Computed values

tetragonal NbVO4 (P-4m2, no. 115), at the lattice parameters of LuNbO4 by SCAN => max. atomic spin moment m_s 1.847 μB
tetragonal BiNi2NaO4 (P4/nmm, no. 129) by PBE+U => max. atomic spin moment m_s 1.740 μB
PbCr2Nb2O9 (Cmc21) by r2SCAN => max. atomic spin moment m_s 2.920 μB
Ag2VGeO5 (P4/nmm) by r2SCAN => max. atomic spin moment m_s 1.040 μB